Task: estimate the DFT (r2SCAN) result for an O atom (bonded to 2 In and 1 Ga; to 3 In and 1 Ga without the defect; 2.70 Å from the defect) at an O vacancy (charge +2; the missing O was bonded to 2 In and 1 Ga; nearest metals Ga at 2.1 Å, In at 2.5 Å, In at 2.7 Å, In at 3.1 Å and In at 3.2 Å) in amorphous In-Ga-O with In:Ga = 3:1 (remark: not checked against measurements; a learned potential made the glass; without the cell's charged background, about 0.2 eV higher per unit of positive charge; with the core hole its sign may differ).
Answer: initial-state O 1s core-level binding energy shift relative to the O average in the defect-free film -0.06 eV and initial-state contribution to the O 1s binding energy shift, referenced to the same atom with no defect present -0.04 eV

Task: estimate the DFT (r2SCAN) result for the Be interstitial in orthorhombic TiSi<sub>2</sub> [Cmcm].
Answer: Be Bader charge 1.47 e, atomic magnetic moment of beryllium 0 Bohr magnetons, relaxation volume ΔV<sub>rel</sub> 9.8 Å³, shortest Be-Si interatomic distance 2.08 Å and shortest Be-Ti interatomic distance 2.70 Å

Q: What does PBEsol on r2SCAN+rVV10 geometries give for a shorted capacitor of tetragonal (P4mm) PbTiO3 (001) between Cr(001) electrodes (16 cation planes thick, ending in TiO2 below and PbO above, bcc Cr strained to fit the film, abrupt single-domain model, polarized toward the top interface) (remark: not checked against measurements; carriers spilled into the film in r2SCAN+rVV10, so barriers and fields reflect a pinned band edge, not the interface)?
A: The normal component of the electric field within the film (negative if directed against the polarisation) is -1.2 MV/cm.

Q: What does transition-state theory on PBEsol give for a single F adatom on Ru(10-10) (remark: the same calculation in r2SCAN+rVV10 missed its lab check on barriers; only a scale, as the barrier is under 3 kT)?
A: The surface-diffusion hop rate per path, lowest-barrier direction, 250 °C is 4.5e+11 s⁻¹ and the surface-diffusion hop rate per path, lowest-barrier direction, 400 °C is 8e+11 s⁻¹.

Task: estimate the RPBE//rev-vdW-DF2 result for AlH(CH3)Cl adsorbed on Al/Cu-terminated η2-CuAl(001) (axes b < c < a) (remark: the same calculation in rev-vdW-DF2 missed its lab check on binding energies).
Answer: adsorption Gibbs free energy ΔG<sub>ads</sub>(T, p) at T = 200 °C and p = 10 Pa, harmonic approximation -0.01 eV, adsorption Gibbs free energy ΔG<sub>ads</sub>(T, p) at T = 300 °C and p = 10 Pa, harmonic approximation 0.26 eV and adsorption Gibbs free energy ΔG<sub>ads</sub>(T, p) at T = 400 °C and p = 10 Pa, harmonic approximation 0.53 eV

Task: estimate the hybrid DFT (HSE06) result for Si on Al's site next to interstitial N in wurtzite AlN [P63mc] (charge +1, spin 1/2, about Cs symmetry, nucleus: Al with 5 N at 1.85 to 2.20 Å, 2.2 Å from the atom with the most spin, mean of 2 alike) (remark: the isotropic part lacks core polarization).
Answer: ²⁷Al principal hyperfine constant A<sub>ii</sub> (smallest in magnitude) 7.81 MHz, ²⁷Al principal hyperfine constant A<sub>ii</sub> (middle in magnitude) 8.07 MHz and principal ²⁷Al hyperfine coupling of largest magnitude 16.5 MHz

Task: estimate the optB86b-vdW result for a bilayer of GaSe-type GaInTe2 (Te-Ga-In-Te from the bottom) on GaSe-type GaInTe2 (Te-In-Ga-Te from the bottom) in AbbA AbbA stacking (stacking notation starts at the bottom, capitals mark anions) (remark: not checked against measurements; sensitive to the choice of valence shells).
Answer: relative stacking energy (AbbA BccB set to zero) 104.02 meV per unit cell and vdW gap d<sub>vdW</sub> (atomic plane to atomic plane) 4.203 Å

Task: estimate the CCSD(T)//ωB97X-D3(BJ) result for the gas-phase dissociative electron attachment e⁻ + LaCl2(NEtMe) → LaCl2 + NEtMe⁻ (remark: not checked against measurements).
Answer: thermodynamic threshold energy at 0 K 3.25 eV

Task: estimate the result of a mean-field microkinetic model on r2SCAN+rVV10//rev-vdW-DF2 (worse than guessing on published processes) for the Mo<sub>5</sub>Si<sub>3</sub> film grown by thermal ALD from sequential MoOCl<sub>4</sub> and Si<sub>3</sub>H<sub>8</sub> exposures, in that order, on Si-terminated Mo<sub>5</sub>Si<sub>3</sub>(110) (doses: 10 Pa for 2 s then 100 Pa for 10 s, with 5 s purges) (remark: this model missed its lab check; saturation is unsure, as dense layers rebuild the surface; no growth of Mo5Si3, with solid SiO2 favoured; that may be false, as this functional puts deposition too far uphill).
Answer: net growth per cycle (GPC) of Mo at 100 °C 0.00 atoms/nm², net growth per cycle (GPC) of Si at 100 °C 0.00 atoms/nm², net growth per cycle (GPC) of Mo at 200 °C 0.00 atoms/nm², net growth per cycle (GPC) of Si at 200 °C 0.00 atoms/nm², net growth per cycle (GPC) of Mo at 300 °C 0.00 atoms/nm² and net growth per cycle (GPC) of Si at 300 °C 0.00 atoms/nm²

Q: What does DFT (r2SCAN) give for GaSb:Be (F-43m, [Be] = 1.1×10²¹ cm⁻³, 6.25% of the Ga sublattice) (periodic impurity array (q = 0), undoped r2SCAN+rVV10 latt. params., w/o SOC) (remark: not checked against measurements)?
A: The E<sub>V</sub>(doped) − E<sub>V</sub>(undoped) with the host cores aligned is 0.074 eV, the fraction of spectral weight preserved at the valence band edge is 99 %, the Be share of the VB edge is 1.0 %, the CBM shift upon doping, with host-core alignment is 0.160 eV, the spectral weight retained by the conduction band edge is 96 % and the Be-projected weight of the conduction-band edge is 1.4 %.

Q: What does hybrid DFT (HSE06) give for substitutional Zr on the Y site adjacent to the H interstitial in bixbyite Y<sub>2</sub>O<sub>3</sub> (charge -1, spin 1/2, on the Y site with 6 O at a mean 2.28 Å, about C1 symmetry, nucleus: H with 4 Y at 2.28 to 2.35 Å and 5 O at 2.53 to 2.60 Å, part of the defect, 4.43 Å from the atom with the most spin)?
A: The isotropic hyperfine constant a of the ¹H nucleus is -0.05 MHz, the T(¹H) (A∥ = A<sub>iso</sub> + 2T) is 0.54 MHz and the net spin within the atom's Voronoi cell is 0.000 electrons.

Q: What does RPBE//rev-vdW-DF2 give for the elementary step SiHCl<sub>3</sub>* → SiHCl<sub>2</sub>* + Cl* on the Co/Si-terminated CoSi(100) surface precovered by 1.3 iPr-amd nm⁻² (1.56 nm² cell, iPr-amd: N,N'-diisopropylacetamidinate) (remark: not checked against measurements)?
A: The energy of reaction with all species adsorbed separately is -1.47 eV.

Task: estimate the optB88-vdW//rev-vdW-DF2 result for the dissociation of CH<sub>3</sub>C(CH<sub>2</sub>)(CH<sub>3</sub>)N* into CH<sub>3</sub>C(CH<sub>2</sub>)CH<sub>3</sub>* and N* on the Si-terminated Mo<sub>3</sub>Si(110) surface precovered with 14.8 Si atoms/nm² (lateral cell area: 1.35 nm²) (remark: the same calculation in rev-vdW-DF2 missed its lab check on clean surfaces' barriers; the surface itself rearranges; the layer rearranges into a higher form than its reference, and a lower one may exist; an adsorbed state may be short-lived; the layer rearranges into a lower form than its reference; the layer has a lower arrangement that the search missed; the barrier may be too low, as DFT didn't follow the whole path).
Answer: activation energy of the reverse reaction from the separately adsorbed products 1.32 eV

Q: What does DD-PBE0 on HSE06 geometries give for substitutional Hf on the Al site adjacent to substitutional Hf on the Al site in sapphire (Al<sub>2</sub>O<sub>3</sub>) (charge -1, spin 1/2, about Ci symmetry, nucleus: O with 3 Al at 1.83 to 2.11 Å and 1 Hf at 2.13 Å, 2.13 Å from the atom with the most spin, mean of 2 alike)?
A: The a<sub>iso</sub>(¹⁷O) is -5.49 MHz, the uniaxial hyperfine constant b of the oxygen-17 nucleus (A∥ = a + 2b) is -4.28 MHz, the ¹⁷O NQCC is 2.78 MHz and the net spin within the atom's Voronoi cell is 0.051 electrons.

Task: estimate the r2SCAN+rVV10 result for a neutral Sn atom on C's site in H-covered diamond(001)-2×1 (1.01 nm² cell) (remark: this method missed its lab check; includes a rearrangement of the surface).
Answer: segregation energy to the 6th atomic layer from the 9th (negative = energetically favored) -0.09 eV

Q: What does DD-r2SCAN + one-dimensional multiphonon theory with HSE06 coupling give for Cu on Mg's site in MgO [Fm-3m] (net spin 1 μB at charge 0 and 0 μB at charge -1) (remark: such values missed their lab check badly, and real capture can be far faster)?
A: The direct MPE electron capture cross section at 300 K (initial charge 0) is 5.7e-20 cm².

Task: estimate the r2SCAN+rVV10 result for BF<sub>3</sub> adsorbed on amorphous HfO<sub>2</sub> with 6.7 F per nm² (intact molecule, surface coverage 0.84 nm^-2) (remark: one small patch, and a learned potential made the glass; the surface is metastable, as it has a lower form).
Answer: surface deformation energy 0.74 eV, adsorbate deformation energy 2.01 eV, E<sub>int</sub> between the deformed adsorbate and surface -4.44 eV, E<sub>ads</sub>,nl (nonlocal dispersion part of the adsorption energy) -0.27 eV, ΔZPE of adsorption 0.04 eV and top harmonic vibrational wavenumber of the adsorbate 1301 cm⁻¹

Q: What does r2SCAN+rVV10 give for the reaction Hf-O + HCl → Hf-Cl + H-O of one molecule with one Hf-O bond in amorphous HfAl2O5 (at one 2.3 Å bond picked for a low transition state, with the attacked Hf bonded to 7 O, and the leaving O to 2 Al and 1 Hf at angles of 99° and 128° to the bond, before the molecule comes) (remark: a learned potential made the glass)?
A: The atoms-in-molecules (AIM) charge on the Hf undergoing attack is 2.69 e and the Bader charge on the leaving O atom is -1.59 e.

Task: estimate the r2SCAN ΔSCF result for a Ga atom (neighbours O at 1.85, 1.89, 1.94 and 2.00 Å; H at 1.63 Å; nearest metal Ga at 3.09 Å; 1.63 Å from the defect) at interstitial H (charge -1; as H on metal; nearest metals Ga at 1.6 Å, Zn at 1.8 Å, Ga at 2.8 Å, Ga at 2.9 Å and Ga at 3.0 Å) in amorphous 1:4:1 indium-gallium-zinc oxide (remark: not checked against measurements; a learned potential made the glass; usually not the lowest form at this charge; without the cell's charged background, about 0.2 eV higher per unit of positive charge).
Answer: Ga 2p core-level binding energy shift relative to the Ga average in the defect-free film -0.91 eV

Q: What does r2SCAN+rVV10 give for one Nb atom on a substrate-free 1T-TiS<sub>2</sub> single layer with an isolated S vacancy in the upper atomic plane of S (at the preferred binding site) (remark: a lower state that displaces an atom of the sheet isn't counted; a site away from the opening is lower)?
A: The z coordinate relative to the sheet's mid-plane is 1.33 Å, the q<sub>Bader</sub>(Nb) is 1.26 e, the nearest-neighbour Nb–S distance is 2.29 Å and the nearest-neighbour Nb–Ti distance is 2.74 Å.

Q: What does PBEsol on r2SCAN geometries give for Ir diffusing by the vacancy mechanism in orthorhombic Mo<sub>2</sub>C [Pbcn] (substituting for Mo, with an Mo vacancy partner, cell setting a < c < b) (remark: not checked against measurements; activation energies built on it missed their lab check)?
A: The migration energy along [001] is 2.80 eV, the upper bound on the migration barrier within the (010) plane is 2.88 eV, the upper limit on the migration energy for diffusion in all three dimensions is 2.90 eV and the E<sub>saddle</sub>,max (solute hops) − E<sub>min</sub> (solute–vacancy pair) is 2.46 eV.

Task: estimate the r2SCAN+rVV10 on rescaled rev-vdW-DF2 geometries result for the C_Ti defect 3.1 Å beneath the Si/Ti-terminated (210) surface of TiSi (axis convention b < c < a, C does not stay on the substitutional site) (remark: the same calculation in rev-vdW-DF2 missed its lab check on pure metals).
Answer: ΔE<sub>f</sub>(C_Ti) vs. CH<sub>4</sub>(g) − 2 H<sub>2</sub>(g) and solid Ti 5.67 eV and impurity segregation energy, E(this site) − E(same site type 5.1 Å deep) -0.38 eV

Task: estimate the DFT (r2SCAN) result for a Ga atom (bonded to 5 O; 3.82 Å from the defect) at interstitial H (charge +1; as a hydroxyl; nearest metals Ga at 2.3 Å, Ga at 2.5 Å, In at 2.5 Å, Ga at 2.6 Å and Ga at 3.0 Å) in amorphous In-Ga-O with In:Ga = 1:5 (remark: not checked against measurements; a learned potential made the glass; without the cell's charged background, about 0.2 eV higher per unit of positive charge; with the core hole its sign may differ).
Answer: initial-state Ga 1s core-level binding energy shift relative to the Ga average in the defect-free film -0.47 eV and initial-state contribution to the Ga 1s binding energy shift, referenced to the same atom with no defect present 0.01 eV

Q: What does DD-r2SCAN give for vanadium (V, which isn't a vacancy) on Si's site in 3C-SiC [F-43m] (net spin 0 μB at charge +1 and 1 μB at charge 0)?
A: The transition level ε(+/0) measured from the VBM is 1.30 eV and the donor ionization energy (+/0) is 1.30 eV.

Task: estimate the DFT (r2SCAN) result for a S-on-Zn antisite in cubic ZnS (charge +2, Cs symmetry, atom: the defect's S, with 2 S as neighbours) (remark: the structure may be metastable in r2SCAN; the ground state's spin is unsure; the defect has a further local mode, which wasn't calculated).
Answer: largest eigenvalue of the on-site force-constant matrix (all other atoms held fixed) 18.0 eV/Å², on-site force constant along the intermediate principal axis (all other atoms fixed) 11.3 eV/Å² and on-site force constant along the softest direction (all other atoms fixed) 3.02 eV/Å²

Task: estimate the hybrid DFT (HSE06) result for a Sn substitutional adjacent to a Te substitutional in Si (charge +1, spin 1/2, about C3v symmetry, nucleus: Sn with 3 Si at 2.51 to 2.52 Å and 1 Te at 2.83 Å, part of the defect, 4.35 Å from the atom with the most spin) (remark: probably depends on the cell's size; the isotropic part lacks core polarization).
Answer: tin-119 hyperfine tensor eigenvalue with the smallest absolute value 16.0 MHz, ¹¹⁹Sn hyperfine A-tensor eigenvalue with the second-largest absolute value 16.0 MHz and principal ¹¹⁹Sn hyperfine coupling constant of largest magnitude -79.3 MHz

Task: estimate the harmonic transition-state theory on rev-vdW-DF2 result for the Langmuir–Hinshelwood reaction between H<sub>2</sub>O* and I* giving HI* and OH* on Si-terminated HfSi(210) (axis convention b < c < a) (remark: this method missed its lab check on barriers; a lower minimum lies just before the saddle).
Answer: log10 k<sub>fwd</sub> (s⁻¹ per site, unit coverages) at 200 °C 3.9, log10 k<sub>fwd</sub> (s⁻¹ per site, unit coverages) at 300 °C 5.4 and log10 k<sub>fwd</sub> (s⁻¹ per site, unit coverages) at 400 °C 6.5

Task: estimate the r2SCAN+rVV10 result for the band of the bend of OH bonded to Si (mixed with the Si-O stretch of OH bonded to Si; motion of the slab's own bonds; the 3rd highest in wavenumber of 3 such; one mode per cell) at the reacting site after the step Ta-O-H* + HfCl4 → Ta-O-HfCl3* + HCl (earlier: TaCl5 binds at O-H and loses Cl as HCl, then H2O replaces the grafted group's Cl with OH, releasing HCl (four times)) on hydroxylated (101) face of α-cristobalite SiO<sub>2</sub> with 4.9 OH nm⁻² present as single silanols (A<sub>cell</sub> = 1.6 nm²) (remark: the product may have lower forms).
Answer: fraction of the band's vibrational character from the assigned motion 64 %

Q: What does B3LYP-D4/C-PCM with no outer waters give for the [Mo(C<sub>6</sub>H<sub>4</sub>O<sub>2</sub>)(H<sub>2</sub>O)<sub>4</sub>]⁺ cation in water (octahedral, quartet, ligand bound by 2 phenolic O; ligand, in any protonation state: catecholate) (remark: a structure keeps a stray imaginary mode)?
A: The largest harmonic wavenumber is 3807 cm⁻¹.

Q: What does PBE0-D3(BJ)/SMD//B3LYP-D4 with no outer waters give for the aqueous conversion of [Hf(C2H4NO2)(C2H5NO2)(OH)(H2O)3]²⁺ (pentagonal bipyramidal, singlet, ligand bound by 1 amine N and 2 carboxyl O, protonated at amine N) to [Hf(C2H4NO2)(C2H5NO2)(OH)(H2O)4]²⁺ (dodecahedral, singlet, ligand bound by 1 amine N and 2 carboxyl O, protonated at amine N) (balanced by liquid water; ligand, in any protonation state: glycinate) (remark: not checked against measurements)?
A: The standard Gibbs free energy change at 25 °C is 16.6 kJ/mol.

Task: estimate the PBEsol ΔSCF on r2SCAN geometries result for an O atom (bonded to 1 W at 2.10 Å and 2 Hf at 2.13 to 2.17 Å; 2.5 Å from the defect's centre; 2.2 Å into the monoclinic HfO2(010) from the electrode's outer plane) at an O vacancy (3.9 Å into the monoclinic HfO2(010) from the electrode's outer plane) in a stack of (010)-oriented monoclinic HfO<sub>2</sub> between (110)-oriented tungsten electrodes with an additional 5.6 oxygen atoms per square nanometre (remark: atoms' shifts narrowly missed their lab check; one small model of the interface; includes a wider rearrangement of the stack; the shift's zero is unsure by a few tenths of an eV).
Answer: binding-energy shift of the O 1s photoelectron line from its mean position in defect-free m-HfO<sub>2</sub>(010) at 3–5.5 Å from the metal -0.90 eV, O 1s ΔBE, initial-state part (ref. mean line 3–5.5 Å from the metal in defect-free m-HfO<sub>2</sub>(010)) -0.29 eV and final-state term of ΔE<sub>B</sub>(O 1s) relative to the mean E<sub>B</sub> at 3–5.5 Å from the metal in defect-free monoclinic HfO<sub>2</sub>(010) -0.61 eV

Q: What does r2SCAN ΔSCF give for Cl on O's site next to La on Zr's site in monoclinic ZrO2 [P21/c] (charge +2, on the O site with 3 Zr at 2.05 to 2.16 Å, atom: O with 1 Cl at 1.81 Å, 2 Zr at 2.20 to 2.27 Å and 1 La at 2.43 Å, 1.8 Å from the defect) (remark: such values missed their lab check)?
A: The ΔE<sub>B</sub>(O 1s) relative to the same site in the perfect lattice is 1.67 eV, the O 1s core-level shift with respect to the site-averaged pristine bulk value is 1.45 eV, the initial-state component of the oxygen 1s XPS chemical shift, referenced to the same crystallographic site in the defect-free host is 2.20 eV and the final-state contribution to the O 1s core-level shift relative to the same site in the perfect crystal is -0.53 eV.